Simulation summary

α-cristobalite SiO₂(101) surface with 4.9 single silanol groups per nm², band of the bend of OH bonded to Si (mixed with the Si-O stretch of OH bonded to Si; one mode per cell) at the reacting site after the step O-HfCl3* + H2S → O-HfCl2(SH)* + HCl (earlier: HfCl4 binds at O-H and loses Cl as HCl), 1.6 nm² cell
functional: rev-vdW-DF2
remark: not checked against measurements; the product may have lower forms
IR intensity per cell with the field normal to the surface: 9.9 km/mol